Simulation summary

- PdNiSi2 (space group Pmc2_1, No. 26), uniaxial [100] strain of -2.4%: PET-MAD-S 1.6 (machine-learned potential) cell volume per atom 13 Å^3/atom
- CdZn7O8 (space group Amm2, No. 38): DFT-PBEsol cell volume per atom 12 Å^3/atom